DFT results

Calculations on Co2Ni2Cu3 (R-3m) with SevenNet-0 (machine-learned potential) yield a frequency of the lowest Γ-point optical mode (negative values denote imaginary frequencies) of 44.75 1/cm. With BEEF-vdW, we obtain for the (001) FeCo$_4$Ni$_8$ surface (C2/m, #12) (thickness t = 10.1 Å) a workfunction of 4.42 eV. With DFT-r2SCAN, we obtain for the (11$\bar{2}$0) SrMgIrO$_6$ surface (P312, #149) (thickness t = 10.4 Å) (remark: doubtful: the gap is so narrow that the bands may be crossed or inverted) a theoretical direct gap E$_g$,dir of 0.155 eV. With r²SCAN+SOC, we obtain for substitutional Sr on the La site ($\mathrm{Sr_{La}}$) in La$_2$IrRh$_3$Ga$_4$ (C222, #21) (substituted fraction x = 1/6) a density of states within about 0.4 eV of the Fermi energy of 0.460 states/eV per atom.